crystal & system & method & remark & electron affinity [eV] \\
\hline
ScSbSeTe$_{2}$ & ultrathin sheet, both in-plane lattice constants changed by -2.4% & revTPSS & doubtful & 4.7 \\
GeBi$_{2}$Te$_{4}$ & ultrathin sheet, uniaxially strained by +2% along a shortest lattice vector, transverse dimensions unchanged & PBEsol & - & 4.4 \\
ordered Sn$_{0.5}$Ge$_{0.5}$O$_{2}$ & ultrathin sheet & PBE & - & 5.7 \\
ordered W$_{0.5}$Mo$_{0.5}$S$_{2}$ & ultrathin sheet & RPBE & - & 3.9 \\
Hf2TiSe6 & sheet, +2% uniaxial strain along a shortest lattice vector, other dimensions held & PBEsol & - & 5.3 \\
TeI (tellurium monoiodide) & ultrathin sheet, both in-plane lattice constants changed by -0.75% & HSE06@PBE & - & 4.3 \\
BiSbSe$_{2}$Te & ultrathin sheet & PBEsol & - & 4.8 \\
Bi2Te3 & sheet & PBE & - & 4.5 \\
Sb$_{2}$Se$_{3}$ (antimony triselenide) & ultrathin sheet & optB88-vdW & - & 5.3 \\
InGaSe2 & sheet & r2SCAN & - & 4.1 \\
Mg$_{2}$SnBr$_{6}$ & ultrathin sheet & PBE & - & 3.4 \\
MoTe$_{2}$ (molybdenum ditelluride) & ultrathin sheet & PBE & - & 3.8 \\